HfTe2(0001) (P-3m1)/SnSe(100) (Pnma) stack; r2SCAN+rVV10 with HSE06 band edges (remark: this method failed a lab check: a barrier's change between two metals on one substrate); Schottky barrier Φn 0.90 eV; Schottky barrier Φp 0.08 eV
RhIn on ZnO(0001); r2SCAN with HSE06 band edges (remark: this method failed its lab check); Schottky barrier Φn -0.12 eV; Schottky barrier Φp 2.62 eV
MgAu(111) (Pm-3m)/CaAgP(10-10) (P-62m) stack; r2SCAN+rVV10 with HSE06 band edges (remark: this method failed a lab check: a barrier's change between two metals on one substrate); Schottky barrier Φn 0.17 eV; Schottky barrier Φp -0.03 eV
amorphous HfO2 covered by largely disordered Ca3Au, with 7 interfacial O atoms per nm²; r2SCAN with HSE06 band edges (remark: a learned potential made the glass; doubtful); Schottky barrier Φp 4.681 eV